DFT results

r2SCAN+rVV10 gives a single iridium adatom at an A-type step, with its square microfacet, on Ag(111) (remark: the adatom is metastable, as it's lower once it enters or rearranges the surface) a minimum Ag distance at the step's foot of 2.62 Å, an adatom Bader charge at the step's foot of -0.39 e and a magnitude of the Hirshfeld-partitioned spin moment at the step foot of 0.47 Bohr magnetons.